Task: estimate the r2SCAN+U+rVV10 result for C7H14MnO12 [P-1].
Answer: total magnetic moment per atom 0.0 Bohr magnetons per atom

Q: What does r2SCAN+rVV10 give for Rb$_{2}$BiNpSe$_{4}$ [P2/m]?
A: The total magnetic moment per atom is 0.0 Bohr magnetons per atom.

Task: estimate the r2SCAN+U result for CaFe$_{5}$O$_{7}$ [P2$_{1}$/m].
Answer: total magnetic moment per atom 0.0 Bohr magnetons per atom

Task: estimate the r2SCAN+U result for BiCrO4 [Fddd].
Answer: total magnetic moment per atom 0.2 Bohr magnetons per atom

Task: estimate the r2SCAN+U result for CsNpPuO6 [C2/m].
Answer: total magnetic moment per atom 0.3 Bohr magnetons per atom

Q: What does r2SCAN+rVV10 give for Ca$_{2}$EuBi$_{2}$ [P$\bar{3}$m1]?
A: The total magnetic moment per atom is 0.0 Bohr magnetons per atom.

Task: estimate the r²SCAN result for Ba$_{2}$Sr$_{6}$Pd [Fm$\bar{3}$m].
Answer: total magnetic moment per atom 0.1 Bohr magnetons per atom

Q: What does r2SCAN+U+rVV10 give for CsNaMn2Br6 [C2/c]?
A: The total magnetic moment per atom is 0.0 Bohr magnetons per atom.

Q: What does r²SCAN give for Ta2MnCoIr2Zn2 [P-4m2]?
A: The total magnetic moment per atom is 0.2 Bohr magnetons per atom.

Q: What does r2SCAN+U give for SrCoF6 [R-3]?
A: The total magnetic moment per atom is 0.1 Bohr magnetons per atom.

Q: What does r²SCAN give for Sc$_{2}$Mn$_{4}$Zn$_{3}$C$_{3}$ [C2/c]?
A: The total magnetic moment per atom is 0.0 Bohr magnetons per atom.

Q: What does r²SCAN give for Ta$_{2}$Co$_{2}$In [P4/mbm]?
A: The total magnetic moment per atom is 0.0 Bohr magnetons per atom.